As measured, TlBr (Pm-3m) has a shear modulus of 8.9 GPa, a Young's modulus of 23 GPa, a Poisson's ratio of 0.33, a C11 of 37.6 GPa (cubic, single crystal, 298 K) and a C12 of 14.58 GPa (cubic, single crystal, 298 K).
Q: What does r2SCAN+D3 give for CsCl-type TlBr in Pm-3m?
A: The isotropic shear modulus is 11.5 GPa, the isotropic Young's modulus is 29.9 GPa, the isotropic Poisson's ratio is 0.299, the C11 is 42.7 GPa, the C12 is 15.9 GPa and the C13 is 15.9 GPa.